- K₆CoS₄ in P6₃mc: r²SCAN formation enthalpy -1.18 eV/atom
- Cs2Gd4Cu4S9 in C2/m: r²SCAN formation enthalpy -1.61 eV/atom
- SrAg₂Sn₂ in I4/mmm: r²SCAN formation enthalpy -0.39 eV/atom
- SrLa₂Ga₆ in P6/mmm: r²SCAN formation enthalpy -0.74 eV/atom